crystal & system & theory & remark & result \\
\hline
gaseous GeF(OH)3⁺ & doublet, cation of: fluorotrihydroxygermane & ωB97X-D3(BJ) & - & germanium–fluorine distance 1.680 Å; length of the shortest bond between central Ge and ligand O 1.698 Å; maximum Ge–O distance (central atom to ligand) 1.806 Å; narrowest F–Ge–O angle 109 degrees; widest angle at germanium between Ge–F and Ge–O bonds 121 degrees; smallest ∠(O–Ge–O) 77 degrees \\
aqueous [GeF5-F]²⁻ & prior to attack on the bond marked by the dash & B3LYP-D4/C-PCM & continuum solvation is poor at so high a charge & r(Ge–F_leaving) 1.834 Å \\
gaseous GeF4(CO) & - & PBE0-D3(BJ) & - & coordination bond length Ge-F, central atom to ligand 1.687 Å; coordination bond length Ge-C, central atom to ligand 3.177 Å; q$_{IAO}$ of the central Ge 2.02 e; q$_{Bader}$(Ge), central atom 2.73 e \\
gaseous GeFCl3⁺ & doublet, cation of: trichlorofluorogermane & ωB97X-D3(BJ) & - & germanium–fluorine distance 1.680 Å; length of the shortest bond between central Ge and ligand Cl 2.042 Å; maximum Ge–Cl distance (central atom to ligand) 2.166 Å; smallest ∠(Cl–Ge–Cl) 77 degrees; largest ∠Cl–Ge–Cl 118 degrees; narrowest Cl–Ge–F angle 110 degrees \\
gaseous GeF3Br⁺ & doublet, cation of: bromotrifluorogermane & ωB97X-D3(BJ) & - & Ge–F distance (center to ligand) 1.672 Å; germanium–bromine distance 2.450 Å; narrowest Br–Ge–F angle 98 degrees; widest angle at germanium between Ge–Br and Ge–F bonds 103 degrees; smallest ∠(F–Ge–F) 115 degrees; largest ∠F–Ge–F 116 degrees \\
gaseous GeFCl⁻ & doublet, anion of: chlorofluorogermylene & ωB97X-D3(BJ) & - & germanium–fluorine distance 1.830 Å; germanium–chlorine distance 2.336 Å; bond angle ∠(Cl–Ge–F) 96 degrees \\
gaseous GeF3Cl & - & PBE0-D3(BJ) & - & coordination bond length Ge-F, central atom to ligand 1.693 Å; coordination bond length Ge-Cl, central atom to ligand 2.082 Å; q$_{IAO}$ of the central Ge 1.79 e; q$_{Bader}$(Ge), central atom 2.54 e \\
first intermediate in the aqueous cleavage of the Ge-F bond of Ge(OH)3-F by H2O2 (keeping its O-O bond) & 3 further explicit waters, etchant at 1 mol/L, associative path; at this point: adduct & B3LYP-D4/C-PCM & - & r(Ge–F_leaving) 1.804 Å \\
gaseous GeFCl3⁻ & doublet, anion of: trichlorofluorogermane & ωB97X-D3(BJ) & - & germanium–fluorine distance 1.762 Å; length of the shortest bond between central Ge and ligand Cl 2.221 Å; maximum Ge–Cl distance (central atom to ligand) 2.347 Å; smallest ∠(Cl–Ge–Cl) 103 degrees; largest ∠Cl–Ge–Cl 150 degrees; narrowest Cl–Ge–F angle 95 degrees \\
first transition state in the aqueous cleavage of the Ge-F bond of [GeF5-F]²⁻ by water (helped by HF) & 3 further explicit waters, etchant at 1 mol/L, dissociative path; at this point: Ge-F breaks and H transfer & B3LYP-D4/C-PCM & continuum solvation is poor at so high a charge & r(Ge–F_leaving) 3.236 Å; magnitude of the unstable-mode frequency 64 cm-1 \\
gaseous GeF(NH2)2 & name: diamidofluorogermanium & ωB97X-D3(BJ) & - & germanium–fluorine distance 1.763 Å; Ge–N distance (center to ligand) 1.832 Å; narrowest F–Ge–N angle 102 degrees; widest angle at germanium between Ge–F and Ge–N bonds 112 degrees; nitrogen–germanium–nitrogen angle 105 degrees \\
gaseous GeF(OH)3 & - & PBE0-D3(BJ) & - & coordination bond length Ge-F, central atom to ligand 1.724 Å; coordination bond length Ge-O, central atom to ligand 1.739 Å; q$_{IAO}$ of the central Ge 1.78 e; q$_{Bader}$(Ge), central atom 2.56 e \\
second transition state in the aqueous cleavage of the Ge-F bond of Ge(OH)3-F by water & 3 further explicit waters, in pure water, associative path; at this point: H transfer & B3LYP-D4/C-PCM & - & r(Ge–F_leaving) 1.869 Å; magnitude of the unstable-mode frequency 529 cm-1 \\
gaseous GeF4(thf) & name: tetrafluoro(tetrahydrofuran)germanium & ωB97X-D3(BJ) & - & Ge–F distance (center to ligand) 1.727 Å; germanium–oxygen distance 2.090 Å; smallest ∠(F–Ge–F) 97 degrees; largest ∠F–Ge–F 121 degrees; narrowest F–Ge–O angle 82 degrees; widest angle at germanium between Ge–F and Ge–O bonds 179 degrees \\
intermediate in the aqueous cleavage of the Ge-F bond of [GeF5-F]²⁻ by water (helped by HF) & 3 further explicit waters, etchant at 1 mol/L, dissociative path; at this point: with the bond broken and nothing in its place & B3LYP-D4/C-PCM & continuum solvation is poor at so high a charge & r(Ge–F_leaving) 5.928 Å \\